Calculations on SiH(NMe2)3 adsorbed on α-cristobalite SiO2(101) with 2.4 OSiMe3 and 2.4 OH per nm² (coverage 0.61 per nm², intact) with ωB97M-V//r2SCAN+rVV10 (remark: not checked against measurements; distant slab atoms move, so it may depend on the cell's size; one of several forms of this termination) yield an energy of adsorption, negative when adsorption is favorable of -0.86 eV.
Calculations on CoCp(CO)2 adsorbed on fluorinated monoclinic HfO2(001), with 7.6 bridging F per nm² (coverage 0.95 × 10¹⁴ cm⁻², molecular state) with ωB97M-V//r2SCAN+rVV10 (remark: not checked against measurements; one of several forms of this termination; the surface is metastable, as it has a lower form) yield an energy of adsorption, negative when adsorption is favorable of -1.01 eV.
With rev-vdW-DF2, we obtain for tBuNH2 adsorbed on bare Mo(110) (coverage 0.89 × 10¹⁴ cm⁻², molecular state) (remark: the same calculation in r2SCAN+rVV10 missed its lab check) an energy of adsorption, negative when adsorption is favorable of -1.34 eV.
With r2SCAN+rVV10, we obtain for SiHCl3 adsorbed on Si(100)-(2×1), with one F on each dimer atom (coverage 0.85 per nm², intact) (remark: not checked against measurements; at best metastable, as a reacted form is lower in r2SCAN+rVV10) an energy of adsorption, negative when adsorption is favorable of -0.33 eV.
With RPBE-D3//r2SCAN+rVV10, we obtain for WCl6 adsorbed on hydroxylated α-Al2O3(0001), with 15.3 bridging OH per nm² (coverage 0.73 per nm², intact) (remark: not checked against measurements; the gap nearly closes, so it's sensitive to the cell and method) an energy of adsorption, negative when adsorption is favorable of -0.63 eV.